Task: estimate the LAK on r2SCAN geometries result for an O atom (bonded to 2 In, 1 Ga and 1 Zn; 3.76 Å from the defect) at interstitial H (charge -1; as a hydroxyl; nearest metals Ga at 2.6 Å, Zn at 2.6 Å, Zn at 2.7 Å, In at 3.0 Å and Ga at 3.2 Å) in glassy InGaZnO4 (remark: such values missed their lab check; a learned potential made the glass; it may ionize in a larger cell; metals trap two of the electrons, and in HSE06 such forms are almost never as stable as charge +1; includes a lasting rearrangement of the glass).
Answer: oxygen-17 quadrupolar coupling C_Q -2.66 MHz

Task: estimate the r2SCAN+rVV10 result for a Si atom (in C4H11O2Si; bonded to 2 O and C, and to O of the surface) of the adsorbed product of the step O-Si(nPr)(OMe)2* + H2O → O-Si(nPr)(OH)(OMe)* + MeOH (earlier: Si(nPr)(OMe)3 binds at O-H and loses OMe as MeOH) on (101)-oriented α-cristobalite SiO2 with a single-silanol surface concentration of 4.9 × 10¹⁴ cm⁻² (θ = 0.61 nm⁻²) (remark: the product may have lower forms).
Answer: silicon–oxygen bond length 1.64 angstrom, silicon–carbon bond length 1.85 angstrom, d(Si–O_surf) 1.63 angstrom and height relative to the topmost heavy atom of the surface before adsorption 1.1 angstrom